Crystal; Case; Theory; Remark; Thermochemical threshold at 0 K [eV]
gas-phase dissociative ionization e⁻ + PbMe2 → PbMe + CH3⁺ + 2 e⁻; -; r²SCAN-D4//ωB97X-D3(BJ); not checked against measurements; 11.84
dissociative attachment process e + IrCl(CO)₂ → Cl⁻ + Ir(CO)₂ in the gas phase; -; PBE0-D3(BJ)//ωB97X-D3(BJ); not checked against measurements; 0.48
gas-phase dissociative electron attachment e⁻ + Rh(thd)(CO)2 → Rh(CO)2 + thd⁻; thd: 2,2,6,6-tetramethyl-3,5-heptanedionato; ωB97M-V//ωB97X-D3(BJ); not checked against measurements; 1.40
O-loss channel forming P(OH)⁻ in DEA to gaseous PO(OH); -; ωB97M-V//ωB97X-D3(BJ); not checked against measurements; 6.59